When triclinic In2SiO3 (P1) is calculated with r²SCAN, the density is 5.23 g/cm³, the energy above competing phases is 55 meV/atom, the cohesive energy is 4.98 eV/atom and the states at Fermi level is 0.09 per eV per atom. When monoclinic calcium aluminum oxide (CaAlO2) (P2_1/c) is calculated with r²SCAN, the density is 3.26 g/cm³, the energy above competing phases is 55 meV/atom, the cohesive energy is 5.81 eV/atom and the states at Fermi level is 0.03 per eV per atom. When monoclinic aluminum rhodium oxide (Al2RhO5) (C2/c) is calculated with r²SCAN, the density is 5.37 g/cm³, the energy above competing phases is 55 meV/atom and the cohesive energy is 5.72 eV/atom. When trigonal cadmium zinc tin antimonide (CdZnSn2Sb4) (P3m1) is calculated with r2SCAN+rVV10, the density is 6.91 g/cm³, the energy above competing phases is 125 meV/atom, the cohesive energy is 2.58 eV/atom and the states at Fermi level is 0.48 per eV per atom. When orthorhombic molybdenum tin arsenide (MoSn3As6) (Cmmm) is calculated with r2SCAN+rVV10, the density is 6.86 g/cm³, the energy above competing phases is 55 meV/atom, the cohesive energy is 3.57 eV/atom and the states at Fermi level is 0.30 per eV per atom. We ran r²SCAN on trigonal intermetallic V4CrRh (P-3m1) and found that its density is 7.53 g/cm³, its energy above competing phases is 34 meV/atom, its cohesive energy is 4.82 eV/atom and its states at Fermi level is 0.53 per eV per atom. When orthorhombic indium vanadium oxide (InVO3) (Pcca) is calculated with r2SCAN+U, the density is 6.04 g/cm³ and the energy above competing phases is 37 meV/atom. We ran r²SCAN on monoclinic intermetallic Ba3Cu2Ga (C2/m) and found that its density is 4.68 g/cm³, its energy above competing phases is 32 meV/atom, its cohesive energy is 2.95 eV/atom and its states at Fermi level is 0.63 per eV per atom. When WFeSi2 (P4/nmm) is calculated with r²SCAN, the density is 9.57 g/cm³, the energy above competing phases is 67 meV/atom, the cohesive energy is 5.71 eV/atom and the states at Fermi level is 0.28 per eV per atom. We ran r²SCAN on orthorhombic intermetallic PtSn4 (Ccce) and found that its density is 9.29 g/cm³, its cohesive energy is 3.96 eV/atom and its states at Fermi level is 0.288 per eV per atom. When orthorhombic intermetallic Fe2Pd3Zn (Cmmm) is calculated with r²SCAN, the density is 9.86 g/cm³, the energy above competing phases is 55 meV/atom, the cohesive energy is 4.08 eV/atom and the states at Fermi level is 0.50 per eV per atom. We ran r²SCAN on rhombohedral barium strontium bromide (Ba6SrBr14) (R-3) and found that its density is 4.25 g/cm³, its energy above competing phases is 6 meV/atom and its cohesive energy is 4.08 eV/atom. We ran r²SCAN on tetragonal titanium chromium germanide (TiCrGe) (I4/mmm) and found that its density is 6.27 g/cm³, its energy above competing phases is 14 meV/atom, its cohesive energy is 4.46 eV/atom and its states at Fermi level is 0.51 per eV per atom. We ran r²SCAN on trigonal Ti9SnSi2C6 (P-3m1) and found that its density is 5.02 g/cm³, its cohesive energy is 6.48 eV/atom and its states at Fermi level is 0.373 per eV per atom. When monoclinic copper molybdenum oxide (Cu2MoO6) (C2/c) is calculated with r²SCAN, the density is 4.31 g/cm³, the energy above competing phases is 133 meV/atom, the cohesive energy is 4.53 eV/atom and the states at Fermi level is 0.05 per eV per atom. We ran r²SCAN on monoclinic lanthanum molybdenum oxide (La2MoO6) (Pm) (spin polarization neglected) and found that its density is 6.42 g/cm³ and its cohesive energy is 6.24 eV/atom. We ran r²SCAN on orthorhombic SiCN2 (Pmn2_1) and found that its density is 3.16 g/cm³, its energy above competing phases is 711 meV/atom and its cohesive energy is 5.51 eV/atom. We ran r2SCAN+rVV10 on monoclinic platinum phosphide (Pt3P4) (P2_1/c) and found that its density is 10.68 g/cm³, its energy above competing phases is 69 meV/atom, its cohesive energy is 5.29 eV/atom and its states at Fermi level is 0.18 per eV per atom. We ran r²SCAN on orthorhombic strontium copper zinc fluoride (SrCuZnF7) (Imma) and found that its density is 4.25 g/cm³, its energy above competing phases is 21 meV/atom and its cohesive energy is 4.02 eV/atom. We ran r²SCAN on orthorhombic Ba2Sr2Ca(BO3)3Cl (C222_1) and found that its density is 4.27 g/cm³, its energy above competing phases is 28 meV/atom and its cohesive energy is 6.13 eV/atom. We ran r2SCANh on Ba3Sm4O9 (R3) and found that its density is 6.63 g/cm³. We ran r²SCAN on orthorhombic zirconium chromium silicide (Zr2Cr3Si5) (Ima2) and found that its density is 5.12 g/cm³, its energy above competing phases is 174 meV/atom, its cohesive energy is 4.88 eV/atom and its states at Fermi level is 0.49 per eV per atom. When Zn2TeS (Pna21) is calculated with r2SCAN+rVV10, the density is 5.15 g/cm³, the energy above competing phases is 36 meV/atom and the cohesive energy is 2.95 eV/atom. We ran r²SCAN on orthorhombic Ba2Sb2Te5 (Pnma) and found that its density is 5.57 g/cm³, its energy above competing phases is 56 meV/atom and its cohesive energy is 3.24 eV/atom. We ran r²SCAN on TiVN2 (I41/amd) and found that its density is 5.67 g/cm³, its energy above competing phases is 27 meV/atom, its cohesive energy is 6.36 eV/atom and its states at Fermi level is 0.18 per eV per atom. When tetragonal ruthenium vanadium oxide (Ru2VO5) (I4_1/amd) is calculated with r2SCAN+U, the density is 5.61 g/cm³, the energy above competing phases is 153 meV/atom and the states at Fermi level is 0.34 per eV per atom. When SnMo3SiN5 (P-3) (no spin) is calculated with r2SCAN+rVV10, the density is 7.08 g/cm³, the cohesive energy is 5.64 eV/atom and the states at Fermi level is 0.321 per eV per atom. We ran r2SCAN+U on triclinic K2Mn7Fe4O20(OH)2 (P1) and found that its density is 4.57 g/cm³. We ran r²SCAN on orthorhombic titanium chromium manganese germanide (Ti3Cr2MnGe3) (Amm2) and found that its density is 6.36 g/cm³, its energy above competing phases is 14 meV/atom, its cohesive energy is 4.47 eV/atom and its states at Fermi level is 0.42 per eV per atom. We ran r2SCAN+rVV10 on orthorhombic Ge2Te (Pmma) and found that its density is 5.43 g/cm³, its energy above competing phases is 46 meV/atom, its cohesive energy is 3.54 eV/atom and its states at Fermi level is 0.11 per eV per atom. When orthorhombic CuSiO3 (Cmc2_1) is calculated with r2SCAN+U, the density is 3.98 g/cm³ and the energy above competing phases is 43 meV/atom. When NiAs-type MnTe is calculated with r²SCAN, the density is 6.19 g/cm³, the energy above competing phases is 48 meV/atom and the cohesive energy is 3.31 eV/atom. As measured, MnTe (P63/mmc) has a density of 6 g/cm³ (hexagonal, 298 K) and a cohesive energy of 585 kJ/mol (heats of formation).